Calculations on NbHf (space group C2/m, No. 12) with MACE-MPA-0 (machine-learned potential) yield a formation energy per atom of 0.0 eV/atom. With PET-MAD-S 1.6 (machine-learned potential), we obtain for Ru$_2$NbTi (space group P4/mmm, No. 123) a formation energy per atom of -0.6 eV/atom.